Simulation summary

| Formula | Space group | Functional | Remark | Result |
|---|---|---|---|---|
| ZrHfCN | I-4m2 | PET-OMAD-S (machine-learned potential) | - | Hill shear modulus 161.2 GPa; Young's modulus (Voigt–Reuss–Hill average) 393.9 GPa; maximum phonon frequency at Γ (simulation cell) 616.3 cm^-1; E_mix (ref. ZrHfN₂ and ZrHfC₂, both P4/mmm) -76.94 meV atom⁻¹ |
| CaAg | P4/mmm | r²SCAN | doubtful: the cell and its end members may not have kept one structure | ΔE_mix vs. Fm-3m Ca and Fm-3m Ag -280.0 meV atom⁻¹ |